Computed values

Ge on the Hf site in ordered Hf₀.₅Zr₀.₅O₂ (space group #4) (chemically ordered alloy) was studied in hybrid DFT (HSE06), where its lowest thermodynamically stable charge state equals -2 e.